Computed values

CsSr2BrCl4 (space group I4/mcm); r2SCAN+rVV10; formation energy from the elements -2.68 eV atom⁻¹
KLiS (space group P4/nmm); r²SCAN; net spin moment 0.00 μB/atom